transition-state theory on r2SCAN+rVV10 (no better than guessing on published processes) gives the initial uptake of HfI4 with no inhibitor on amorphous WO$_3$ surface (4.1 OH nm⁻²) representing the native oxide on W compared with the amorphous SiO$_2$ surface (4.1 OH nm⁻²) (precursor at 10 Pa) (remark: this method missed its lab check on sticking probabilities; first steps on ideal surfaces, not a film's selectivity; one patch of a glass that a learned potential made; the reference surface relaxed to a lower form; the slab has a lower form; this approach missed its lab check on selectivity) a log10(rate on oxidised W / rate on SiO$_2$) at 150 °C of 0.0, a log10(rate on oxidised W / rate on SiO$_2$) at 250 °C of -0.1 and a log10(rate on oxidised W / rate on SiO$_2$) at 350 °C of -0.4.